Within harmonic transition-state theory on RPBE//rev-vdW-DF2, splitting of NH2NH* into co-products NH2* and NH* on the (111) face of iridium is found to have a log10 of the forward rate coefficient in s⁻¹ at 200 °C of 7.9, a log10 of the forward rate coefficient in s⁻¹ at 300 °C of 8.9, a log10 of the forward rate coefficient in s⁻¹ at 400 °C of 9.7 and a log10 k_b (s⁻¹ per site, unit coverages) at 300 °C of -0.8.
Within harmonic transition-state theory on RPBE//rev-vdW-DF2, the decomposition of surface-bound MoHCl4 to surface-bound MoCl4 and hydrogen adatom on Mo(110) (remark: the saddle is mainly another motion than the bond's breaking) is found to have a log10 of the forward rate coefficient in s⁻¹ at 200 °C of 9.3, a log10 of the forward rate coefficient in s⁻¹ at 300 °C of 9.8, a log10 of the forward rate coefficient in s⁻¹ at 400 °C of 10.2 and a log10 k_b (s⁻¹ per site, unit coverages) at 300 °C of -0.8.